Simulation summary

Crystal & Symmetry & Case & Theory & Remark & Result \\
\hline
a-InGaZnO (In:Ga:Zn = 2:3:1) & - & O atom (bonded to 2 In and 1 Ga; 3.89 Å from the defect) at an O vacancy (charge +2; the missing O was bonded to 2 In, 1 Ga and 1 Zn; nearest metals Ga at 1.7 Å, Zn at 2.1 Å, In at 2.4 Å, In at 2.5 Å and In at 3.5 Å) & LAK on r2SCAN geometries & such values missed their lab check; a learned potential made the glass; includes a lasting rearrangement of the glass & quadrupole coupling C_Q of ¹⁷O 4.41 MHz \\
gaseous antimony tribromide (SbBr3) & - & Sb atom (bonded to 3 Br), isolated molecule & RPBE ΔSCF on r2SCAN+rVV10 geometries & its lab check passed, but lacked some of these elements & core-level Sb 3d5/2 binding-energy shift (relative to Sb bonded to 3 H in gaseous SbH3) 1.52 eV \\
Sc5Rh2In4 & Pbam & r2SCAN structure, axes c < a < b & r2SCAN + spin-orbit coupling & - & mean Fermi velocity 4.29 ×10⁵ m/s \\
nitrided Si(001)/SiO$_{2}$ stack & - & Si atom (bonded to 1 H at 1.46 Å and 3 O at 1.63 Å; 5.8 Å into the amorphous SiO2 from the interface) in a stack & r2SCAN ΔSCF on HSE06 geometries & atoms' shifts narrowly missed their lab check; one small model of the interface; the frozen core made Si's shifts 12% too large in test molecules; includes this model's interface dipole & core-level Si 2p binding-energy shift (relative to the mean line inside the Si) 3.57 eV \\